First-principles data

compound & symmetry & method & remark & result \\
\hline
V13W3 & Amm2 & DFT-r2SCAN & - & first-neighbor distance r(V–V) 2.58 angstrom; V–W nearest-neighbor distance 2.61 angstrom \\
Ga6Al & P4/mmm & DFT-r2SCAN & - & elastic constant C11 80.6 GPa; elastic constant C12 50.1 GPa; elastic constant C13 52.1 GPa; elastic constant C33 75.3 GPa; elastic constant C44 0.9 GPa; elastic constant C66 18.8 GPa \\
Mn3GeBr8 & R-3m & r2SCAN+U+rVV10 & - & formation enthalpy -1.08 eV atom⁻¹ \\
Y3SiSe2 & Immm & DFT-r2SCAN & - & ratio of absorption cross-section to particle volume for a small sphere suspended in water at wavelengths of 400 to 700 nm 14 μm²/μm³; ratio of absorption cross-section to particle volume for a small sphere suspended in water at wavelengths of 700 to 1350 nm 14 μm²/μm³ \\
Ba2CuZnO2Se2 & P3m1 & DFT-r2SCAN & - & magnetic moment on the copper atom 0.39 μB \\
SrZnOsO5 & P-1 & DFT-r2SCAN & - & average Bader charge of Sr 1.66 e; average Bader charge of Zn 1.34 e; average Bader charge of Os 2.60 e; average Bader charge of O -1.12 e \\
Rb2SnTe3O12 & R-3m & DFT-r2SCAN & - & mean Rb Bader volume 27.8 Å3; mean Sn Bader volume 9.6 Å3; mean Te Bader volume 8.3 Å3; mean O Bader volume 14.6 Å3 \\
WBr3Cl & P-1 & r2SCAN+U+rVV10 shifted to the HSE06 gap & - & theoretical absorption onset relative to the band gap 0.28 eV; photon energy hν at the 10 per micron onset of direct absorption 1.92 eV; linear absorption coefficient (direct transitions, 589 nm) 14 per μm; maximum theoretical PV efficiency for a 0.5-micrometer-thick absorber (direct absorption only) 22.7 % \\
C15H13BrO5S & P-1 & r2SCAN+rVV10 & - & energy above hull (E_hull) 276 meV/atom; energy of cohesion 4.94 eV atom⁻¹; density 1.80 g/cm3 \\
YCu5In7 & Imm2 & DFT-r2SCAN & - & real part of the dielectric constant at a wavelength of 633 nm -15; imaginary relative permittivity (2nk) at 633 nm 38 \\
Rh4Zn3Ga & P4/mmm & DFT-r2SCAN & - & Fermi-level density of states 0.36 per eV per atom \\
Rb2Ag2ZrSe3S & P1 & r2SCAN+rVV10 & - & formation enthalpy -1.14 eV atom⁻¹ \\
MgFe2 & P6_3/mmc & DFT-r2SCAN & metallic, and in good metals electrons carry most of the heat & bulk modulus divided by modulus of rigidity 1.72; longitudinal elastic wave velocity (vl) 5.73 km s⁻¹; transverse acoustic velocity 3.28 km s⁻¹; average elastic wave velocity vm 3.64 km s⁻¹; Debye temperature (ΘD) 445 K; κ_min 1.2 W m⁻¹ K⁻¹ \\
La4RhSi3 & Pmm2 & DFT-r2SCAN & - & elastic constant C11 97.5 GPa; elastic constant C12 51.0 GPa; elastic constant C13 60.0 GPa; elastic constant C22 108 GPa; elastic constant C23 52.3 GPa; elastic constant C33 64.5 GPa \\
CsRbTiF6 & P312 & DFT-r2SCAN & - & F 2p PDOS per atom integrated over occupied states 5.6; occupied F 2p band centre relative to the VBM -1.07 eV \\
CeCo2Si2 & I4/mmm & DFT-r2SCAN & - & modulus of elasticity in shear 75.8 GPa; Young's modulus E 190 GPa; Poisson's ratio 0.25; density 6.84 g/cm3; bulk modulus 129 GPa; universal anisotropy index A^U 0.49 \\
Sr2Pd2Pt & C2/c & DFT-r2SCAN & - & interband contribution to ε2 at 3 eV 11; interband contribution to ε2 at 5 eV 6.5 \\
Sr2La2Cu3FeO10 & Pbam & r2SCAN+U & - & size of the La NMR quadrupolar coupling CQ 61.8 MHz; position of the highest-frequency peak in the lanthanum NQR spectrum 12.9 MHz; main component Vzz of the EFG tensor at Fe -2.93 ×10²¹ V/m²; EFG asymmetry parameter η at the Fe site 0.75 \\
MnSc2TiO6 & P21/c & r2SCAN+U & - & average Bader charge of Mn 1.54 e; average Bader charge of Sc 2.10 e; average Bader charge of Ti 2.37 e; average Bader charge of O -1.35 e \\
LaMg2Ni2 & C2/m & DFT-r2SCAN & - & average Bader charge of La 1.26 e; average Bader charge of Mg 1.09 e; average Bader charge of Ni -1.72 e \\
C14H12O8S & P-1 & r2SCAN+rVV10 & - & formation enthalpy -0.39 eV atom⁻¹ \\
C12H10N2O & Pc & r2SCAN+rVV10 & - & theoretical direct band gap 2.79 eV \\
LaY2Sn & P4/mmm & DFT-r2SCAN & - & real part of the dielectric constant at a wavelength of 633 nm -3.6; imaginary relative permittivity (2nk) at 633 nm 17 \\
Y2PtSi2 & P4/mbm & DFT-r2SCAN & - & ratio of absorption cross-section to particle volume for a small sphere suspended in water at wavelengths of 400 to 700 nm 11 μm²/μm³; ratio of absorption cross-section to particle volume for a small sphere suspended in water at wavelengths of 700 to 1350 nm 3.6 μm²/μm³ \\